Simulation summary

Rb2Zn2H4ClF (I4/mmm)
functional: rVV10
formation enthalpy: -0.69 eV atom⁻¹

CsRbPbZn2S4 (Cm)
functional: r2SCAN meta-GGA
conduction-band effective mass: 0.51 mₑ

Mn2GaSi (Immm)
functional: HSE06 hybrid DFT
calculated band gap: 0.00 eV

AgCoP (P4/nmm)
functional: PBEsol+SOC
magnetization M: 0.16 Bohr magnetons per atom

SiN2 (Pa-3)
functional: DFT (PBEsol)
remark: without LO-TO splitting
highest-frequency Γ mode without LO–TO splitting: 1023 cm^-1

TlAlPAs (P-4m2)
functional: MGGAC
hole conductivity effective mass (directional harmonic mean): 0.214 mₑ

La4Mg3Ga (R-3m), at 2 GPa
functional: HSE06 hybrid DFT
lowest optical-branch frequency at the BZ center (negative for an imaginary mode): 68.41 cm^-1

Mn3Pb (P63/mmc)
functional: PBEsol+DMFT
maximum long-time d-shell magnetic moment in the paramagnetic phase: 2.182 μ_B
largest instantaneous d-shell magnetic moment: 2.785 μ_B

Sc6IrRuPt4 (C2/m)
functional: PET-OMAD-S (machine-learned potential)
volume per atom: 16.8 Å^3/atom

Cs2ZrCl6 (P-3m1), under uniaxial strain of +1.5% in the [1-100] direction, other dimensions fixed
functional: r2SCAN+D3(BJ)+SOC
strain energy E_s: 0.697 meV/atom
σ (uniaxial, tension positive): 0.480 GPa

AgZn2GaO4 (I-42m)
functional: HSE06 hybrid DFT
calculated band gap: 1.64 eV

Mg2Ir2Al (Immm)
functional: r2SCAN meta-GGA
formation enthalpy: -0.56 eV atom⁻¹

CaO2 (Cmcm)
functional: DFT (PBEsol)
lowest optical-branch frequency at the BZ center (negative for an imaginary mode): 27.20 cm^-1

PbGa2Te4 (Cccm)
functional: DFT (PBEsol)
lowest optical-branch frequency at the BZ center (negative for an imaginary mode): 11.34 cm^-1

Li2CaThTe4 (P2/m)
functional: DFT (PBEsol)
incompressibility: 33 GPa

Sr2AuP (R3m)
functional: MS2
remark: doubtful
hole conductivity effective mass (directional harmonic mean): 1.617 mₑ

FeNi5 (Cmmm), lattice parameters set to PdNi5 values
functional: DFT (PBEsol)
density of states within about 0.2 eV of the Fermi energy: 1.004 states/eV per atom
spin polarisation in the vicinity of the Fermi level: -66.94 %
largest local magnetic moment (spin contribution): 2.894 μ_B

BN (F-43m), (111) biaxial strain, ε = +1%
functional: BLYP+D3(BJ)
calculated band gap: 4.83 eV
experiment: unstrained BN (cubic, F-43m): band gap = 6.4 eV

Ir2RhCu (I-4m2)
functional: SCAN
density of states within about 0.2 eV of the Fermi energy: 0.926 states/eV per atom
average Fermi velocity: 3.945 10⁵ m/s

ordered Ba0.75Sr0.25ZnO2 (Pm)
functional: DFT (PBEsol)
incompressibility: 102 GPa

Al3PSb2 (I-4m2), at 3 GPa
functional: r2SCAN meta-GGA
lowest optical-branch frequency at the BZ center (negative for an imaginary mode): 60.78 cm^-1
directionally averaged lattice thermal conductivity κ_L at 300 K: 32.40 W m-1 K-1
300 K lattice thermal conductivity (LTC) transverse to the c axis: 35.82 W m-1 K-1
average lattice thermal conductivity of the isotopically pure crystal at 300 K: 32.95 W m-1 K-1

Co2AlSi (Fm-3m), (110) biaxial strain, ε = +0.8%
functional: r2SCAN meta-GGA
calculated band gap: 0.00 eV

HfIn3N4 (Pm-3m)
functional: BLYP
calculated band gap: 0.00 eV

BaLaPd2P2 (P-3m1), at 6 GPa
functional: HSE06 hybrid DFT
remark: without LO-TO splitting
highest-frequency Γ mode without LO–TO splitting: 298 cm^-1